compound; space group; theory; result; experiment
hexagonal diamond Si; P63/mmc; GW (G0W0@PBE); theoretical lowest direct band-gap energy E_dir 1.659 eV; Si (Fd-3m): smallest direct gap = 3.37 eV (0 K, at Gamma point)
Pt3Cu2; R-3m; MEAM (force field); "C44 44.35 GPa; Hill-averaged Poisson ratio 0.379; polycrystalline longitudinal elastic wave velocity vl 4.111 km/s; aggregate shear-wave velocity VS 1.815 km/s; Debye temperature derived from elastic moduli 252.6 K"; -